Simulation summary

We ran harmonic transition-state theory on rev-vdW-DF2 on N2H4* dissociation to 2 NH2* on the Ru(0001) surface covered with 9.8 NH per nm² (slab area 1.02 × 10⁻¹⁴ cm² per cell) (remark: this method missed its lab check on clean surfaces' barriers; the barrier may be too high, as the path starts above the reactants' lowest state; the layer rearranges into a higher form than its reference, and a lower one may exist; any barrier to entering the layer is left out) and found that its log10 of the reactive uptake coefficient at 300 °C, excluding site blocking by the layer is -2.4.

We ran r²SCAN+rVV10 on Re on S's site in free-standing monolayer 2H-MoS2 and found that its equilibrium charge state at midgap is 0.00 e.

We ran TASK on interstitial hydrogen near the interface between GeO2 and Ge(001) (4.2 Å deep in the Ge from interface 1, bonds to 2 Ge at charge +1 vs. 1 Ge at charge -1) (remark: one site in one model; a metastable level in HSE06; the same calculation in HSE06 missed its lab check) and found that its (+1/0) charge transition level above the Ge VBM is 0.21 eV.

When the gas-phase dissociative electron attachment e⁻ + RuHF3 → RuF3⁻ + H is calculated with PBE0-D3(BJ)//ωB97X-D3(BJ) (remark: not checked against measurements; a ground state's spin is unsure), the thermochemical threshold Eth(0 K) is -0.65 eV.

When a free-standing (111) film of 5 cation layers cut from polar orthorhombic (Pca21) ZrO2 (polar axis c, at -1.5% biaxial strain, with 1 × (OH⁻ added on the positive face and H⁺ added on the negative face) per 44 Å² cell) is calculated with r²SCAN+rVV10 (remark: not checked against measurements; sensitive to the arrangement of H; the k-mesh can miss a band edge), the ionisation energy EI on the P+ side is 6.56 eV, the E_vac − E_VBM at the negative polar surface is 6.34 eV, the P+ surface electron affinity is 2.33 eV, the χ (P⁻ surface) is 2.11 eV and the calculated band-gap energy (counting any surface states) is 4.23 eV.

When one HCl molecule in densified a-SiO2 (at the migration bottleneck of one glass model, inside a ring with 11 Si and 11 O members, centred 1.39 Å from the nearest atom before gas insertion, tightest contact 2.03 Å from guest H to host O) is calculated with r²SCAN+rVV10 (remark: the glass is a bond-switching model; for the intact gas, which may also react with the glass), the hop length d over the migration barrier is 3.7 Å, the maximum host-atom displacement between the endpoints of the migration step is 1.2 Å, the Em of that single hop from its higher-energy site (coarser settings) is 0.09 eV and the energy barrier for that single jump from its lower-energy side at coarser settings is 2.63 eV.

We ran transition-state theory on HSE06-D3(BJ)//r²SCAN+rVV10 on the reaction N-H* + MoO2Cl2 → N-MoO2Cl* + HCl at a full inhibitor layer of benzotriazole (bound by benzotriazole + NH2* → C6H4N3* + NH3; 3.4 per nm²), less one molecule per cell, on amorphous Si3N4 with 4.3 NH2 and 4.3 NH per nm² (1.16 nm² cell, gas at 10 Pa) (remark: not checked against measurements; its edge-sharing tetrahedra may be unusually reactive; one patch of a glass that a learned potential made; the slab has a lower form; with estimated vibrations) and found that its log10(k/s⁻¹) from the adsorbed state at 400 °C is 1.8.

We ran RPBE-D3//r²SCAN+rVV10 on 3-hexyne adsorbed on bare monoclinic WO3(001) (molecular adsorbate, areal density 0.92 nm⁻²) (remark: the gap nearly closes, so it's sensitive to the cell and method) and found that its adsorption energy (negative if bound) is -1.02 eV.

We ran ωB97M-V/SMD//B3LYP-D4 on the aqueous cleavage of the Sn-O bond of Sn(OH)2F-OSn(OH)3 (a cluster model of SnO2) by HF with H3O⁺ (3 further explicit waters, etchant at 1 mol/L, its parts already together, a path on which the metal first binds the new group) (remark: this method missed its lab check; includes the metal's uptake of water; the metal may hold too few waters; forms with a further bridge, which can be much lower, were left out) and found that its electronic energy ΔE of the prereaction complex referenced to the free reactants is -197.7 kJ/mol, its electronic energy change from the separated reactants to the first intermediate (metal bearing a new group other than water, bond still intact) is -255.2 kJ/mol, its electronic energy change from the isolated reactants to transition state 2 (2 transfers of hydrogen) is -191.5 kJ/mol, its relative electronic energy of intermediate 2 with the bond uncleaved and a new ligand other than water at the metal center (separated reactants = 0) is -194.3 kJ/mol, its ΔE(TS3, Sn–O cleavage) relative to isolated reactants is -185.2 kJ/mol and its electronic energy of the exit-channel complex relative to the separated-reactant asymptote is -228.5 kJ/mol.

We ran RPBE on rescaled rev-vdW-DF2 geometries on I in place of one Ni atom 4.4 Å below the Ni-terminated δ-Ni2Si(100) surface (axes b < a < c) (remark: the same calculation in rev-vdW-DF2 missed its lab check on pure metals; the clean slab may be magnetic; metastable, as a structure with a displaced host atom lies over 1 eV lower) and found that its E_sub (I from HI(g) − ½ H2(g), Ni to FM bulk Ni) is 6.17 eV.

When oxygen interstitial in melt-quenched amorphous InGaZnO4 (270 K/ps) (at a site where it rests at charge 0 as a peroxide ion, with O bonded to Zn at 2.00 Å, In at 2.07 Å, Ga at 2.30 Å, and O bonded to Ga at 1.95 Å, In at 2.31 Å, In at 2.56 Å) is calculated with HSE06 (remark: a learned potential made the glass; not checked against measurements, and a related check on crystals missed; a single hole may be bound too weakly; one site in one model; includes a lasting rearrangement of the glass), the correlation energy U including structural relaxation is -0.57 eV.

When an O monovacancy close to the am-Al2O3/beta-Ga2O3(-201) heterointerface (a-Al2O3 side, 1.0 Å from interface 2, site with 3 Al nearest neighbors) is calculated with HISS (remark: one site in one model; one charge is only metastable; a lower structure may be missing; the same calculation in HSE06 missed its lab check), the ε(+2/+1) above the β-Ga2O3 valence band maximum is 6.01 eV and the ε(+2/0) above the β-Ga2O3 valence band maximum is 5.39 eV.

We ran HSE06 on r²SCAN geometries on an O atom (bonded to 1 Ga and 3 Zn at 1.88 to 2.18 Å) in amorphous In-Ga-Zn oxide (In:Ga:Zn = 5:1:6) (defect-free, quenched sample 1) (remark: such values missed their lab check; a learned potential made the glass) and found that its C_Q(¹⁷O) is -3.35 MHz.

When the gas-phase dissociative ionization e⁻ + CHFBrI → CHFBr + I⁺ + 2 e⁻ is calculated with CCSD(T)//ωB97X-D3(BJ), the thermochemical threshold Eth(0 K) is 12.32 eV.

We ran r²SCAN+rVV10 on the reaction Cl* → Cl(g) (desorption of a radical) at a surface Ga atom at the trench's edge on otherwise clean (001) surface of GaAs in the β2(2×4) structure (one As neighbor left uncapped, A_cell = 2.55 nm²) (remark: not checked against measurements; a carrier lies partly on the slab's underside) and found that its energy of desorption is 2.89 eV.

We ran r²SCAN+rVV10 on a 6-atom Mo cluster on bare Si0.5Ge0.5(100), with buckled dimers (p(2×2)) (unreacted adsorbed state) (remark: this method missed its lab check; may include a change of the surface itself; an atom lies within the surface; a larger cell may hold a lower, longer shape; rests on an intact structure that is metastable against reacting with the surface; the flat form isn't level) and found that its energy of the heaped or upright form less the flat-lying form is -1.54 eV.

When oxygen interstitial defect in a-In-Zn-O, In/Zn = 1/5 (at a site where it rests at charge 0 as a peroxide ion, with O bonded to In at 2.13 Å, In at 2.44 Å, and O bonded to Zn at 1.97 Å, Zn at 2.07 Å, In at 2.22 Å) is calculated with r2SCAN (remark: a learned potential made the glass; not checked against measurements, and a related check on crystals missed; one site in one model), the (0/2-) transition level above the valence band is 0.24 eV.

We ran ωB97X-D3(BJ) on the reactant complex of the gas-phase reaction CH3CH2OH + Si(OCH3)(OSiH3)3 → Si(OH)(OSiH3)3 + CH3CH2OCH3 (singlet; second reactant: a molecular model of a methoxy group; surface modeled: silica) and found that its C–O separation for the bond created by the reaction is 3.78 Å and its Mayer bond order of the C–O bond formed in the reaction is 0.00.

We ran rev-vdW-DF2 on the AlH(CH3)2* + Ti(CH3)Cl3* ⟶ AlH(CH3)2Cl* + Ti(CH3)Cl2* step at the Al-terminated γ-TiAl (110) slab (remark: this method puts whole depositions too far uphill; a bond is so stretched that an adsorbate may be little more than its pieces) and found that its reaction energy for separately adsorbed reactants and products is 0.36 eV.

When an O atom (bonded to 2 Ga and 1 Zn; 2.57 Å from the defect) at an O vacancy holding one H (charge -1; as H on metal; the missing O was bonded to 1 Ga and 2 Zn; nearest metals Ga at 1.8 Å, Zn at 2.0 Å, Zn at 2.6 Å, Zn at 3.2 Å and Zn at 3.7 Å) in In-Ga-Zn oxide (amorphous, 1:1:2 metal atomic ratio) is calculated with HSE06 on r²SCAN geometries (remark: such values missed their lab check; a learned potential made the glass; it may ionize in a larger cell; metals trap two of the electrons, and in HSE06 such forms are almost never as stable as charge +1; includes a lasting rearrangement of the glass), the C_Q(¹⁷O) is 5.68 MHz.

When an O atom (bonded to 2 In and 2 Zn at 1.93 to 2.20 Å) in In-Ga-Zn oxide (amorphous, 4:2:3 metal atomic ratio) (quenched sample no. 6, free of defects) is calculated with r²SCAN with semicore states (remark: such values missed their lab check; a learned potential made the glass), the C_Q(¹⁷O) is -1.20 MHz.

We ran PBE0-D3(BJ)//ωB97X-D3(BJ) on Cl⁻ formation from gaseous SiF3Cl by electron-induced ion-pair dissociation, leaving SiF3⁺ (remark: not checked against measurements) and found that its thermochemical threshold Eth(0 K) is 10.63 eV.

We ran transition-state theory on ωB97M-V//r²SCAN+rVV10 on the etch step *Al + *OH + HF(g) + NH3(g) → *Al-F + H2O(g) + NH3(g) (HF turning OH into H2O, with NH3 as the proton's relay) on OH-terminated α-Al2O3(0001) (hydroxylated, 15.3 bridging groups per nm²) (periodic surface cell, 1.37 nm² in area) (remark: not checked against measurements; a lower path may exist; a surface atom is also pulled from its site; the products lie above the transition state) and found that its log10(k/s⁻¹) from the adsorbed state at 25 °C is -16.4, its log10(k/s⁻¹) from the adsorbed state at 250 °C is -4.4 and its log10(k/s⁻¹) from the adsorbed state at 600 °C is 1.9.

We ran rev-vdW-DF2 on AlH2(EtCp) adsorbed on Al/Ni-terminated NiAl(110) (remark: some starts fell apart, so it may be short-lived) and found that its d_min(Al–Ni), adsorbate Al to surface Ni is 2.35 Å, its nearest-neighbour distance from adsorbate Al to surface Al is 2.82 Å, its d_min(H–Ni), adsorbate H to surface Ni is 1.54 Å, its longest C–C bond in the adsorbed species is 1.53 Å, its longest Al-C bond length in the adsorbate is 2.12 Å and its longest Al-H bond length in the adsorbate is 1.91 Å.